bilayer of GaSe-type Ga2SSe (S-Ga-Ga-Se from the bottom) on SnS2 in AbC BccB stacking, stacking sequence read from the bottom up, capital letters denote anions, lattice-matched by strain by rev-vdW-DF2 with spin-orbit coupling (remark: not checked against measurements) -> valence band maximum relative to the vacuum above (at 0.24 of the way from Γ to K) -5.973 eV, share of the valence band maximum on layer 1 from the bottom 10 %, share of the valence band maximum on layer 2 from the bottom 90 %, conduction band minimum relative to the vacuum above (at M) -5.174 eV, share of the conduction band minimum on layer 1 from the bottom 97 %, share of the conduction band minimum on layer 2 from the bottom 3 %